Simulation summary

When an isolated cobalt adatom on the (110) surface of copper subjected to 1.5% tensile biaxial strain is calculated with transition-state theory on PBEsol with r²SCAN+rVV10's prefactor (remark: not checked against measurements; the adatom is metastable, as it's lower once it enters or rearranges the surface; the prefactor is assumed, and may be tenfold off), the rate per path of the adatom exchange mechanism with a surface-layer atom at 25 °C is 670000 s⁻¹, the rate per path of the adatom exchange mechanism with a surface-layer atom at 100 °C is 1.4e+07 s⁻¹, the rate per path of the adatom exchange mechanism with a surface-layer atom at 250 °C is 4.5e+08 s⁻¹ and the rate per path of the adatom exchange mechanism with a surface-layer atom at 400 °C is 3.1e+09 s⁻¹.